* Mg1 Pt2 Rh1 Y3 Zn2 [#38]: r2SCAN 400–700 nm absorption cross section per volume of a sphere in water in the small-particle limit 20 μm²/μm³, 700–1350 nm absorption cross section per volume of a sphere in water in the small-particle limit 5.4 μm²/μm³
* Ce1 Cl6 Hg1 K1 [#163]: r2SCAN+rVV10 avg. Bader vol. (K) 21.7 Å³, avg. Bader vol. (Ce) 20.1 Å³, avg. Bader vol. (Hg) 19.8 Å³, avg. Bader vol. (Cl) 35.2 Å³
* La12 Si6 Sn1 [#204]: r2SCAN (remark: metallic, and in good metals electrons carry most of the heat) Pugh's ratio B/G 4.13, longitudinal sound velocity 3.16 km s⁻¹, S-wave velocity V_S 1.35 km s⁻¹, v_m 1.53 km s⁻¹, characteristic Debye temperature Θ 145 K, lower limit of lattice thermal conductivity 0.33 W m-1 K-1
* Ba1 F9 Ni2 Rb3 [#164]: HSE06 theoretical VBM–CBM gap 6.43 eV
* Tl3Pu2Br8 [C2/m]: r2SCAN+U magnetization M 0.85 Bohr magnetons per atom
* YAuGa [C2/m]: r2SCAN unscreened plasma frequency 4.24 eV, v_F,rms 6.55 ×10⁵ m/s, ρ_0λ product 19.0 ×10⁻¹⁶ Ω m², ω_p,min 3.74 eV, max. plasma freq. 4.58 eV, ρ_0λ along the best axis 16.9 ×10⁻¹⁶ Ω m²
* La2Ni3Si2 [C2/m]: r2SCAN unscreened Drude plasma frequency ħω_p 3.76 eV, smallest eigenvalue of the unscreened plasma frequency tensor 2.77 eV, energy of the lowest-lying plasmon 14.23 eV, localised surface plasmon Q factor (−ε_1/ε_2) for 633 nm light 0.08, α_s (opaque sample) 42 %, visible light transmittance of a 10 nm film 25 %
* BaCu2Ge2 [P4/nmm]: r2SCAN 450 nm reflectance 30 %, 550 nm reflectance 44 %, 633 nm reflectance 58 %, 650 nm reflectance 59 %
* ZrGeCl6 [C2/m]: r2SCAN+rVV10 shifted to the HSE06 gap direct optical absorption onset E_onset at 1 μm⁻¹ 3.35 eV, theoretical energy difference ΔE (absorption onset minus band gap) 0.09 eV, direct optical absorption onset E_onset at 10 μm⁻¹ 3.38 eV, direct absorption coefficient at 589 nm 0.00 per μm, ideal PCE at 0.5 μm absorber thickness (direct transitions only) 1.9 %
* CuGe12Si16P3 [P1]: HSE06 theoretical minimum direct band gap 0.80 eV, bandgap calculated with spin–orbit coupling (SOC) 0.58 eV
* Ca1 Cl6 Cu2 K2 [#12]: r2SCAN+rVV10 m_e* along b 0.46 mₑ, effective mass of electrons at an angle of 8° to the crystallographic a axis 0.54 mₑ, electron effective mass at 8° from c* 0.64 mₑ
* Fr2 Ga1 Li3 O4 [#72]: r2SCAN CBM effective mass 0.33 mₑ
* TlAuSe [Pmma]: HSE06 theoretical minimum direct band gap 0.96 eV, bandgap calculated with spin–orbit coupling (SOC) 0.07 eV, theoretical direct band gap with SOC 0.78 eV
* As1 Co1 Mn1 [#189]: r2SCAN mean net atomic charge of Mn from Bader analysis 0.87 e, mean net atomic charge of Co from Bader analysis -0.05 e, mean net atomic charge of As from Bader analysis -0.82 e
* YAg(CO3)2 [C2/c]: r2SCAN single-crystal elastic constant C46 6.0 GPa
* Co2 Eu2 O2 S1 Se1 [#156]: r2SCAN atomic volume 18.0 Å^3/atom
* Ag2 Au3 In2 [#12]: r2SCAN unscreened Drude plasma frequency ħω_p 6.77 eV, smallest eigenvalue of the unscreened plasma frequency tensor 6.32 eV, localised surface plasmon Q factor (−ε_1/ε_2) for 633 nm light 1.4, α_s (opaque sample) 20 %, visible light transmittance of a 10 nm film 25 %, width of the hyperbolic frequency range 0.00 eV
* Na3Cd4F12 [Im-3]: r2SCAN density of states at the Fermi level 0.40 per eV per atom
* F9 K3 Ni2 Zn1 [#164]: r2SCAN+U hole effective mass m_h* in the (001) plane 9.2 mₑ, hole effective mass along the c axis 13 mₑ
* Mg4 Pt1 Rh1 [#12]: r2SCAN 400–700 nm absorption cross section per volume of a sphere in water in the small-particle limit 21 μm²/μm³, 700–1350 nm absorption cross section per volume of a sphere in water in the small-particle limit 5.2 μm²/μm³
* Cu1 Ga4 La2 Rh3 [#115]: r2SCAN imaginary part of the interband dielectric function at 3 eV 9.3, imaginary part of the interband dielectric function at 5 eV 6.0
* K2PbHgBr6 [R3]: r2SCAN+rVV10 effective mass of conduction electrons within the a–b plane 0.44 mₑ, m_e* along c 0.46 mₑ
* PdTi2S4 [Fd-3m]: r2SCAN palladium electric field gradient (V_zz) 0.00 ×10²¹ V/m², titanium electric field gradient (V_zz) 0.00 ×10²¹ V/m², sulfur electric field gradient (V_zz) 2.36 ×10²¹ V/m², asymmetry parameter of the electric field gradient at S 0.00, magnitude of the S quadrupole coupling constant 3.96 MHz, highest ν_NQR(S) 1.98 MHz
* LaAl2 [P6/mmm]: r2SCAN resistivity × MFP, worst axis 26.1 ×10⁻¹⁶ Ω m²